| Crystal | System | Method | Remark | Result |
|---|---|---|---|---|
| gaseous GeMe(NMe2) | name: (dimethylamido)(methyl)germanium | ωB97M-V//ωB97X-D3(BJ) | not checked against measurements | vertical ionization energy 8.25 eV; adiabatic ionization energy 7.86 eV; adiabatic electron affinity 0.04 eV; anion vertical electron detachment energy (VEDE) 0.37 eV |
| Be-Ge co-doped wurtzite AlN with 16.7% Be and 16.7% Ge on the cation sites | zero stress, one Al32Be8Ge8N48 special quasirandom structure (SQS) | r2SCAN | not checked against measurements | a 3.070 Å; unit-cell parameter c 4.942 Å |
| single gas-phase pair of neutral V and Ga atoms | lowest electronic state found, relative to the separated-atom limit | scalar-relativistic MP2 | not checked against measurements; far from CCSD(T), as second order isn't enough | interatomic potential energy U(r) at r = 1.6 Å 5.381 eV |
| reaction Mo((CH3)3CN)2(N(CH3)2)(NH)* + H* → Mo((CH3)3CN)2(NH)* + HN(CH3)2* on Mo/N-terminated β-Mo2N(001) | - | RPBE//rev-vdW-DF2 | this method puts whole depositions too far uphill; the program warned about an electronic state | reaction energy for separately adsorbed reactants and products -0.21 eV |
| β-Si3N4(0001) slab terminated by 6.0 NH2 and 6.0 NH per square nanometer of surface | surface N atom (bonded to 2 H, and to F of the adsorbate; donating an H bond to F, donating an H bond to N; 1.6 Å above the adsorbate-free surface's top heavy atom) beside reacted F2 (split into FH2N (with NH2 from the slab, with no bond to the surface) and F (on Si)), adsorption density 0.67 nm⁻² | r2SCAN on r2SCAN+rVV10 geometries | other products may be lower | Q_Bader of N (ground state) -0.49 e |
| amorphous Al2O3 surface bearing 7.2 OH groups per nm² | tetrakis(dimethylamido)hafnium adsorbed on a full inhibitor layer of ethanol (bound by EtOH + OH* → C2H5O* + H2O; 5.4 per nm²), less one molecule per cell,, surface cell area 1.11 nm², p = 10 Pa | transition-state theory on r2SCAN+rVV10 | not checked against measurements; one patch of a glass that a learned potential made; the slab has a lower form; with estimated vibrations | log10 θ_eq of the intact molecule at 250 °C, neglecting reactions -7.7 |
| α-cristobalite SiO2(101) surface with 4.9 single silanol groups per nm² | Zr atom (in Cl3H2HfO3Zr; bonded to 3 O, and to 2 O of the surface) of the adsorbed product of the step Zr-O-H* + HfCl4 → Zr-O-HfCl3* + HCl (earlier: ZrCl4 binds at O-H and loses Cl as HCl, then H2O replaces the grafted group's Cl with OH, releasing HCl (three times)), adsorption density 0.61 nm⁻² | HSE06 ΔSCF on r2SCAN+rVV10 geometries | not checked against measurements; the product may have lower forms; less sure for a transition metal in a compound | Zr 3d5/2 CLS relative to Zr coordinated to 4 Cl in an isolated ZrCl4 molecule -0.80 eV |
| N_Se + V_Se (same atomic plane) in a free-standing 2H-MoSe2 ML | - | r2SCAN+rVV10 with spin–orbit coupling | such values missed their lab check | (+/0) defect level above the top of the valence band -0.26 eV; (+/0) defect level below the bottom of the conduction band 1.72 eV; Fermi-level position of the +1/0 charge-state transition, with the vacuum level as zero -5.74 eV; (0/-) defect level above the top of the valence band 0.59 eV; (0/-) defect level below the bottom of the conduction band 0.87 eV; Fermi-level position of the 0/-1 charge-state transition, with the vacuum level as zero -4.89 eV |
| the gas-phase reaction Ru(hfac)2(CO)2 → Ru(hfac)(CO)2 + hfac | hfac: hexafluoroacetylacetonate | ωB97M(2)//PBE0-D3(BJ) | not checked against measurements | 298 K enthalpy of reaction 361.7 kJ/mol |
| gas-phase dissociation PH2(OiPr) → PH2 + OiPr | - | ωB97M-V//ωB97X-D3(BJ) | not checked against measurements | bond dissociation energy at 0 K 3.43 eV |
| Ca (single atom) / free-standing pristine 1L 1H-MoTe2 | - | r2SCAN+rVV10 | this method missed its lab check | binding strength at the deepest site, measured from the isolated atom (positive if bound) 1.39 eV; transition-state energy for penetration relative to the free atom 0.51 eV; E_f at the lowest-energy site (μ_Ca = bulk Ca) 0.84 eV; ΔE_TS for passing through the sheet (ref. bulk Ca) 2.74 eV |
| slab model of the orthorhombic Pca21 Hf0.5Zr0.5O2 (001) surface (free-standing, 8 cation layers) | polar c axis, alternating Hf and Zr planes, 2 H2O adsorbed on each surface per 26 Å² cell, surfaces labeled by the as-cut polarization | r2SCAN+rVV10 | not checked against measurements; the film left that phase as it relaxed, and what it became depends on the search | layer-averaged bond length for cation layer 7 (layer 1 at the positive polar face) 2.121 Å; layer-averaged bond length for cation layer 8 (layer 1 at the positive polar face) 2.127 Å |
| otherwise H-covered Si(110) | reaction SiH2CH3* + H* → SiH2* + CH4(g) (elimination from an adsorbed fragment; the group's CH3 leaves with the other site's H) at two bonded surface atoms (Si-SiH2CH3 and Si-H), 1.25 nm² cell | HSE06-D3(BJ)//r2SCAN+rVV10 | its k-points omit Γ, so the gap may be too wide; other bonds change too; the path's product lies well above the lowest | computed HOMO–LUMO gap of the thin slab after reaction (including surface states, any gaseous by-product removed) 0.98 eV; top of the slab's occupied states referenced to vacuum after the step once any gaseous product has left -4.89 eV; E_LUMO of the reacted slab vs. vacuum (any gas-phase product removed) -3.91 eV |
| AlMe2Cl adsorbed on Mo(110), with half a layer of O in threefold hollows (2×1) | not dissociated, surface concentration 0.89E14 cm-2 | rev-vdW-DF2 | not checked against measurements; counts from the monomer, though the vapour can be largely dimers; at best metastable, as a reacted form is lower in r2SCAN+rVV10 | E_slab+ads − E_slab − E_ads,free -1.86 eV |
| gaseous Al(AsH3)⁺ | singlet, cation of: (arsine)aluminium | ωB97X-D3(BJ) | - | zero-point energy correction 0.658 eV; harmonic frequency of the softest vibrational mode 194 1/cm; harmonic wavenumber of the highest-frequency mode 2360 1/cm |
| the gas-phase dissociation Zr(CH2Ph)Cl3⁻ (rearranged) → Zr(CH2Ph)Cl2⁻ (rearranged) + Cl | - | ωB97M-V//ωB97X-D3(BJ) | not checked against measurements | ΔE of dissociation at 0 K 4.30 eV |